First-principles data

crystal; space group; system; method; remark; result
SiCl2OH adsorbed on Si-terminated Mo3Si(110) precovered with 11.8 O per nm²; -; 1.35 nm² cell; rev-vdW-DF2; "this method missed its lab check on clean surfaces; the surface itself rearranges; the layer rearranges into a lower form than its reference"; "ΔE_form (ref. H2O(g), SiH4(g), HCl(g), H2(g)) -2.96 eV; adsorption energy difference from the bare surface (positive if weaker) 0.77 eV"
ZnSnO3 (amorphous); -; reaction Sn-O + H2 → Sn-H + H-O of one molecule with one Sn-O bond, at one 1.96 Å bond picked for a low transition state, with the attacked Sn bonded to 5 O, and the leaving O to 2 Zn and 1 Sn at angles of 104° and 124° to the bond; r²SCAN on r²SCAN+rVV10 geometries; "barely checked against measurements; a learned potential made the glass; probably about 0.2 eV too low, to judge by coupled cluster on molecules; the search is unsure in glasses with a metal; reducing the cations instead may be far more favourable; the attacked bond doesn't fully break; a higher saddle may lie on the way"; activation energy E_a from the lowest-energy pre-reaction state at the bond 0.46 eV
the gas-phase protolysis SiCl(CH3)2(OCH3) + CH3OH → SiCl(CH3)(OCH3)2 + CH4; -; -; PW6B95-D3(BJ)//ωB97X-D3(BJ); the same calculation in ωB97M-V missed its lab check on activation energies; enthalpy of the singlet transition state relative to the separated reactants at 298 K 152.7 kJ/mol
cubic Al3Sc; Pm-3m, #221; substitutional Ni solute on the Al site at a coherent (111) twin boundary, a mirror twin; PBEsol on rescaled r²SCAN geometries (VASP); not checked against measurements; E_seg at the site nearest the fault plane, negative for binding -0.153 eV
Si(SiH3)3-H + HO2⁻ reaction (aqueous Si-H oxidation, cluster model of Si); -; 4 further explicit waters, etchant at 1 mol/L, multistep oxidation; ωB97M-V/SMD//B3LYP-D4; "this method missed its lab check; the change with temperature is unreliable; probably too high, as this functional overestimates saddles with a long O-O bond"; "Gibbs free energy of activation ΔG‡ at 80 °C for the greatest climb from the reactants or any previously reached minimum 105.7 kJ/mol; log10 of the Eyring rate constant per bond (s⁻¹) at 80 °C and 1 M etchant -2.8"
Co(0001) + 1.2 F nm⁻² (terrace); -; etch step *Co + *F → CoF(g) (the Co is an adatom, and takes F from the terrace), 0.84 nm² cell; RPBE//r²SCAN+rVV10; "not checked against measurements; its electronic state is in doubt; the open-shell product is less sure"; desorption energy of the gas-phase product from its most stable adsorbed configuration found 3.26 eV
monoclinic ZrO2; -; H(i)–Nb(Zr) center, charge +1, spin 1/2, about C1 symmetry, nucleus: Nb with 7 O at 2.05 to 2.21 Å and 1 H at 2.34 Å, part of the defect and with the most spin; DD-PBE0 on HSE06 geometries; not checked against measurements; C_Q(⁹³Nb) -84.5 MHz
hexagonal Ru; P6_3/mmc, #194; rhodium atoms randomly occupying ruthenium lattice sites, 6.2 per 100 lattice sites; DFT-PBEsol; -; "typical nearest-neighbor distance d(Rh–Rh) 3.57 Å; typical distance d(Rh–Ru) to the closest Ru atom 2.63 Å; typical nearest-neighbor distance d(Ru–Ru) 2.61 Å"
reaction SiH2I2* → SiHI2* + H* on Si-terminated PtSi(011) (axes b < a < c) precovered with 3.8 CH2CHCH2 per nm²; -; 1.58 nm² cell; optB88-vdW//rev-vdW-DF2; "the same calculation in rev-vdW-DF2 missed its lab check on clean surfaces' barriers; the barrier may be too high, as the path starts above the reactants' lowest state; the layer rearranges into a higher form than its reference, and a lower one may exist; it binds differently on the clean surface"; transition-state destabilization relative to the clean surface, both energies referenced to the gas (positive = less stable) 0.50 eV
Si; -; Te(Si)–S(Si) center, net spin 1 μB at charge +1 and 0 μB at charge 0; DFT-r2SCAN; "depends on the cell's size; such energies were too low in their lab check"; "vertical emission energy for radiative electron capture at charge state +1 0.05 eV; E_abs for electron photoemission to the conduction band from q = 0 (vertical) 0.07 eV; vertical transition energy for radiative hole capture, initial charge state 0 0.70 eV; E_abs for hole photoemission to the valence band from q = +1 (vertical) 0.72 eV"
Hf2Si2O5N2 (amorphous); -; reaction Si-O + NH3 → Si-NH2 + H-O of one molecule with one Si-O bond, at one 1.59 Å bond picked as typical, with the attacked Si bonded to 4 O, and the leaving O to 1 Si and 1 Hf at an angle of 129° to the bond; r²SCAN on r²SCAN+rVV10 geometries; "barely checked against measurements; a learned potential made the glass; probably about 0.2 eV too low, to judge by coupled cluster on molecules; the search is unsure in glasses with a metal; the highest of 2 saddles; a higher saddle may lie on the way"; barrier height ΔE‡ relative to the infinitely separated molecule and glass 3.41 eV
orthorhombic MoN; Pnma, #62; Nb solute, rich limits set by the pure elements or spontaneous vacancies, ignoring other compounds; RPBE on r²SCAN geometries; "the same calculation in r2SCAN missed its lab check; the perfect host can distort, which makes this less sure; this route is in doubt"; "activation energy for Mo-vacancy-mediated diffusion at equilibrium under Mo-rich conditions, referenced to the most stable site 3.23 eV; N-rich equilibrium activation enthalpy of diffusion via V_Mo, with its most stable site as the zero of energy 2.79 eV"
the transition state of the gas-phase protolysis RhF6 + HCOOH → Rh(HCOO)F5 + HF; -; quartet path, step 2 of 3; ωB97X-D3(BJ); -; "H–F separation for the bond created by the reaction 1.68 Å; H-F MBO (bond formed on reaction) 0.09"
one Cl atom on free-standing graphene with a divacancy whose 4 rim atoms are replaced by N; -; -; rev-vdW-DF2 on r²SCAN+rVV10 geometries; "r2SCAN+rVV10 missed the one such barrier measured; a lower site may be missing; the atom probably desorbs more easily than it passes; partly strain, at r2SCAN+rVV10's lattice constant"; barrier height for translocation through the sheet starting from where it lands 2.69 eV
breaking of the silicon-oxygen (Si-O) bond of the SiGe model cluster SiH(GeH3)2-OH by OH⁻ in water; -; 3 further explicit waters, etchant at 1 mol/L, associative path; B3LYP-D4/C-PCM; this method missed its lab check; Gibbs free energy increase at 25 °C between the two points that define the ωB97M-V barrier 67.9 kJ/mol
the reaction RhCl(CO)* → Rh(CO)* + Cl* on Rh(100); -; -; harmonic transition-state theory on optB88-vdW//rev-vdW-DF2; the same calculation in rev-vdW-DF2 missed its lab check on barriers; "200 °C forward rate constant, log10(k/s⁻¹) 10.0; 300 °C forward rate constant, log10(k/s⁻¹) 10.4; 400 °C forward rate constant, log10(k/s⁻¹) 10.6; base-10 logarithm of the per-site reverse rate constant in s⁻¹ at 300 °C and unit coverages 11.1"